DFT results

When AlGaS2Te [P4_3] is calculated with PET-MAD-S 1.6 (machine-learned potential), the B0 is 32 GPa. We ran WC on Li2HfF6 [P-31m] and found that its B0 is 62 GPa. When zirconium vanadium nitride (Zr4VN5) [R-3m] is calculated with PET-OMAD-S (machine-learned potential), the B0 is 250 GPa. We ran GGA-PBEsol on the Fe-Pt-Cu compound Fe3Pt12Cu [P4/mmm] (remark: not the ground state) and found that its B0 is 259 GPa. We ran PET-MAD-S 1.6 (machine-learned potential) on TaTi2Mo3 [I4/mmm] and found that its B0 is 168 GPa. When the Ti-Au-Al-Ga compound Ti2Au2AlGa [P-4m2] is calculated with HSEsol+SOC, the B0 is 145 GPa. We ran r2SCAN+rVV10 on C24H10F24N10Co2 [P-1] and found that its B0 is 12 GPa. We ran r²SCAN on Mg2Cd3S5 [I-4m2] and found that its B0 is 60 GPa.